Computed values

| crystal | system | theory | remark | result |
|---|---|---|---|---|
| surface reaction O2(ad) → 2 O(ad) on Ru(0001) with coadsorbed acetylacetonate (acac) at 2.5 nm⁻² | 1.59 nm² cell, acac: acetylacetonate | harmonic transition-state theory on optB88-vdW//rev-vdW-DF2 | the same calculation in rev-vdW-DF2 missed its lab check on clean surfaces' barriers; the barrier may be far too high, as the top wasn't joined to the reactant; any barrier to entering the layer is left out; no saddle, as the path falls straight to the products | log10 of the reaction probability per collision from the gas (300 °C, if the layer doesn't block it) 0.0 |
| the reaction AlHI2* → AlI2* + H* on Mo(110) | - | harmonic transition-state theory on optB88-vdW//rev-vdW-DF2 | the same calculation in rev-vdW-DF2 missed its lab check on barriers; no saddle, as the path falls straight to the products; a reactant or product has no intact minimum; further bonds break past the saddle | log10 of the reaction probability per collision from the gas (300 °C) 0.0 |
| Rh(CH2CHCH2)3(ads) → Rh(CH2CHCH2)2(CH2CHCH)(ads) + H(ads) on Rh(111) at a NH precoverage of 3.8 nm⁻² | A = 1.57 nm² | harmonic transition-state theory on RPBE//rev-vdW-DF2 | any barrier to entering the layer is left out; may be too fast, as any rise to the separated fragments isn't counted | log10 of the reaction probability per collision from the gas (300 °C, if the layer doesn't block it) -17.3 |